Crystal; System; Method; Remark; ¹⁷O quadrupole coupling C_Q (eQV_zz/h) [MHz]; EFG tensor asymmetry
InGaZnO4 (amorphous, low density, 5.53 g/cm³); O atom (bonded to 1 In and 3 Zn at 1.91 to 2.14 Å), quenched, defect-free, sample ID 1; r2SCAN meta-GGA; "such values missed their lab check; a learned potential made the glass; the sign means little, as η is near 1"; 2.45; 0.96